Calculated properties

At the rev-vdW-DF2//r2SCAN+rVV10 level, Cr(CO)6 on α-cristobalite SiO2(101) with 2.4 trimethylsiloxy and 2.4 OH groups per nm² (adsorbed without dissociation, 0.61/nm²) (remark: not checked against measurements; one of several forms of this termination) shows an adsorption energy (negative if bound) of -0.38 eV.
At the HSE06-D3//r2SCAN+rVV10 level, PCl3 at the mono-H-terminated Si(111) surface, one H per topmost Si (adsorbed without dissociation, 0.87/nm²) (remark: not checked against measurements) shows an adsorption energy (negative if bound) of -0.50 eV.
At the RPA+rSE@PBEsol//r2SCAN+rVV10 level, EtSH adsorbed on chlorinated monoclinic HfO2(-111), with 2.3 terminal Cl and 6.9 bridging Cl per nm² (adsorbed without dissociation, 0.76/nm²) (remark: not checked against measurements) shows an adsorption energy (negative if bound) of -0.43 eV.
According to RPA+rSE@PBEsol//r2SCAN+rVV10, EtOH adsorbed on bare β-Si3N4(0001) (coverage 0.67 per nm², intact) (remark: not checked against measurements; the surface is metastable, as it has a lower form; at best metastable, as a reacted form is lower in r2SCAN+rVV10) has an adsorption energy (negative if bound) of -0.39 eV.
According to RPBE-D3//r2SCAN+rVV10, SiMe3Cl adsorbed on bare Ge(100), with buckled dimers (p(2×2)) (adsorbed without dissociation, 0.78/nm²) (remark: the same calculation in r2SCAN+rVV10 missed its lab check) has an adsorption energy (negative if bound) of -0.41 eV.
According to HSE06-D3//r2SCAN+rVV10, acetone adsorbed on amorphous Al2O3 with 7.2 OH per nm² (adsorbed without dissociation, 0.90/nm²) (remark: not checked against measurements; one small patch, and a learned potential made the glass; the surface is metastable, as it has a lower form) has an adsorption energy (negative if bound) of -1.09 eV.
According to HSE06-D3//r2SCAN+rVV10, bare m-ZrO2(-111) with adsorbed NH2 (adsorbed without dissociation, 0.75/nm²) (remark: not checked against measurements) has an adsorption energy (negative if bound) of -1.17 eV.
According to optB88-vdW//rev-vdW-DF2, SiH3F(ads) on Ir(211) (remark: the same calculation in rev-vdW-DF2 missed its lab check; some starts fell apart, so it may be short-lived) has an adsorption energy (negative if bound) of -0.39 eV and a formation energy (against HF(g), SiH4(g) and H2(g)) of -1.56 eV.
According to optB88-vdW//rev-vdW-DF2, H2 adsorbed on Mo(321) precovered with 13.5 H per nm² (1.11 nm² cell) (remark: the same calculation in rev-vdW-DF2 missed its lab check on clean surfaces) has an adsorption energy (negative if bound) of -0.12 eV.
At the HSE06-D3//r2SCAN+rVV10 level, atomic O adsorbed on bare wurtzite ZnO(10-10) (coverage of 0.75 nm⁻²) (remark: not checked against measurements; a bond of the surface opens) shows an adsorption energy (negative if bound) of -1.64 eV and an adsorption energy (against half a free O2 molecule) of 1.07 eV.
According to r2SCAN+rVV10//rev-vdW-DF2, Ru(tmm)(CO)3 adsorbed on Ru(0001) precovered with 3.1 tmm per nm² (1.59 nm² cell, tmm: trimethylenemethane) (remark: the same calculation in rev-vdW-DF2 missed its lab check on clean surfaces) has an adsorption energy (negative if bound) of -0.57 eV.
At the ωB97M-V//r2SCAN+rVV10 level, bare m-WO3(001) with adsorbed AlCl3 (adsorbed without dissociation, 0.92/nm²) (remark: not checked against measurements; counts from the monomer, though the vapour can be largely dimers) shows an adsorption energy (negative if bound) of -2.04 eV.